Computed values

r2SCAN predicts that P42/nmc-phase HfO2 with 3.12% Gd and 3.12% Sc cation substitution, compensated by vacancies on 1.56% of the O sites (zero stress, one Hf30GdScO63 special quasirandom structure (SQS)) (remark: the same calculation in r2SCAN+rVV10 missed its lab check; the tetragonal cell is distorted, and is tetragonal only on average) has an energy relative to the polar orthorhombic Pca2_1 phase of 37.4 meV per formula unit.
HSE06 ΔSCF on r2SCAN+rVV10 geometries predicts that a C atom (bonded to H and 2 C, and to Si of the surface; C-C 1.47 to 1.57 Å, C-surface Si 1.95 Å) of intact adsorbed aniline on bare (0001) face of beta-Si3N4 (at a coverage of 0.67/nm²) (remark: its lab check passed, but had no case like this; the surface is metastable, as it has a lower form) has a C 1s core-level binding energy (CLBE, from the surface's pre-adsorption vacuum level, aligned to one measured peak) of 290.36 eV.
r2SCAN predicts that layered hexagonal (held flat) AlN with In on 16.7% of the cation sites (clamped to the wurtzite phase's (0001) plane at +2% biaxial strain, one quasi-random Al40In8N48 cell) (remark: not checked against measurements) has an a-axis lattice constant of 3.240 Å and a lattice parameter c of 4.538 Å.
optB88-vdW//rev-vdW-DF2 gives the reaction Ni(dmap)2(g) + 1/2 Si2H6(g) → NiSi(s) + 2 CH3N(CH3)CH2C(CH3)O(g) + 5/2 H2(g) (dmap: 1-dimethylamino-2-propoxide) (remark: this method missed its lab check, putting depositions too far uphill) an electronic contribution to the reaction energy of 0.03 eV, a free energy of reaction, ΔGr, at 200 °C and a partial pressure of 1 bar for each gas of -2.70 eV, a free energy of reaction, ΔGr, at 300 °C and a partial pressure of 1 bar for each gas of -3.19 eV and a free energy of reaction, ΔGr, at 400 °C and a partial pressure of 1 bar for each gas of -3.68 eV.
r2SCAN predicts that titanium-doped R3m InGaZnO4 with a dopant concentration of 1.4×10²¹ cm⁻³ (11.1% of the zinc sites) (Ga/Zn layer-ordered crystal, periodic neutral dopants, pristine r2SCAN cell, no SOC) (remark: not checked against measurements; dopant states pin the Fermi level, so the carrier count is an estimate) has an electron–dopant coupling strength (RMS matrix element × cell volume, Δk = 0.73 Å⁻¹, 1.51 eV from the CB edge) of 16 eV Å³.
scalar-relativistic ωB97M-V gives the Sc + As system (two neutral atoms in free space) (most stable electronic state found, E = 0 for the dissociated atoms) (remark: not checked against measurements) a pair interaction energy at an interatomic distance of 0.25 Å of 7591.7 eV, a pair interaction energy at an interatomic distance of 0.3 Å of 4930.0 eV, a pair interaction energy at an interatomic distance of 0.35 Å of 3389.7 eV, a pair interaction energy at an interatomic distance of 0.4 Å of 2430.6 eV, a pair interaction energy at an interatomic distance of 0.45 Å of 1723.9 eV and a pair interaction energy at an interatomic distance of 0.5 Å of 1230.8 eV.
B2GP-PLYP-D3(BJ)//ωB97X-D3(BJ) gives the gas-phase dissociative electron attachment e⁻ + Ru(EtCp)Me(CO)2 → RuMe(CO)2 + EtCp⁻ (remark: not checked against measurements) a 0 K thermochemical threshold energy of 2.93 eV.
RPBE ΔSCF on r2SCAN+rVV10 geometries predicts that a Si atom (in Cl3Si; bonded to 3 Cl, and to Si of the surface) of reacted SiCl4 (split into Cl3Si (on Si and Ti) and Cl (on Ti)) on bare TiSi2 (001) substrate (C54 phase) (at a coverage of 0.64/nm²) (remark: not checked against measurements; the thin slab distorts; the surface is metastable, as it has a lower form; other products may be lower) has a Si 2p3/2 binding energy shift relative to Si bonded to 4 Cl in gas-phase SiCl4, with the work function of the adsorbate-free surface added of -4.28 eV.
a collision-limit estimate on PBE0-D3(BJ) predicts that the gas-phase reaction CuCl(vtms) → CuCl + SiMe3(vinyl) (vtms: vinyltrimethylsilane) (remark: not checked against measurements) has a log10 of the upper-bound first-order rate constant (s⁻¹) in the high-pressure limit at 200 °C of -1.9, a log10 of the upper-bound first-order rate constant (s⁻¹) in the high-pressure limit at 300 °C of 1.6 and a log10 of the upper-bound first-order rate constant (s⁻¹) in the high-pressure limit at 400 °C of 4.0.
transition-state theory on ωB97M-V//r2SCAN+rVV10 predicts that the reaction O-[C3H9Si]* + MoOF4 → O-MoOF3* + [C3H9Si]F at a full inhibitor layer of (dimethylamino)trimethylsilane (bound by SiMe3(NMe2) + H* → SiC3H9* + C2H7N; 2.8 per nm²) on a-SiO2 with a surface OH coverage of 4.1 per nm² (1.45 nm² supercell, gas pressure 10 Pa) (remark: not checked against measurements; an unconfirmed saddle; one patch of a glass that a learned potential made; the separated products may be too high; the slab has a lower form; with estimated vibrations) has a log10 of net reaction events per site per second at 250 °C, disregarding competing reactions of -6.7, a log10 of net reaction events per site per second at 400 °C, disregarding competing reactions of -5.4 and a log10 of net reaction events per site per second at 550 °C, disregarding competing reactions of -4.5.
LDA predicts that polar o-ZrO2 with 6.25% of the cations replaced by Ti (lattice-matched to the polar phase's (001) plane under -1% biaxial strain, own minimum-energy orientation, cation disorder from a single Zr30Ti2O64 SQS) (remark: not checked against measurements) has an energy relative to the polar orthorhombic Pca2_1 film of 0.0 meV per formula unit.
RPBE//rev-vdW-DF2 predicts that CHCHCHCHC(a) → CHCCHCHC(a) + H(a) on the Ru(10-11) facet (remark: the saddle is mainly another motion than the bond's breaking) has an activation energy from the adsorbed reactant of 0.79 eV.
PBEsol on r2SCAN geometries gives Re_Ta at the (112) CTB in Ta (#229) (after in-plane rigid-body translation from the ideal configuration) (remark: not checked against measurements) an E_seg at the site nearest the fault plane, negative for binding of 0.283 eV and a segregation energy at the lowest-energy site near the fault (negative = bound) of 0.069 eV.
PBEsol + Landauer transport gives Mn substituting for Ni at the Σ3 (112)[1-10] symmetric tilt grain boundary in CsCl-type NiAl (boundary loaded with 2.49 solute atoms per nm²) (remark: the same calculation in r2SCAN missed its lab check on pure metals' clean boundaries; what a magnetic solute adds depends strongly on the functional; may not be converged) a spin-up channel area-specific resistance of 0.636 fΩ m² and a spin-down RA product of 1.48 fΩ m².
LC-ωPBE-D3(BJ)/SMD//B3LYP-D4 with no outer waters gives the aqueous conversion of [Au(H2O)2]⁺ and C3H4N2 into [Au(C3H4N2)(H2O)]⁺ and H2O (ligand, in any protonation state: imidazole) (remark: the same calculation in ωB97M-V/SMD missed its lab check; the method's mean absolute error on like measurements is 8.8 log units) a binding constant expressed as log10 K at 25 °C of 14.7.
r2SCAN on HSE06 geometries predicts that the Al self-interstitial (Al_i) in alpha-Al2O3 (#167) (charge +2, spin 1/2, about C3 symmetry, nucleus: O with 4 Al at 1.85 to 1.97 Å, 4.34 Å from the atom with the most spin, mean of 3 alike) (remark: this charge is never the stable one) has a ¹⁷O quadrupole coupling constant of 2.08 MHz and a spin-up minus spin-down electron count in the atom's Voronoi cell of 0.005 electrons.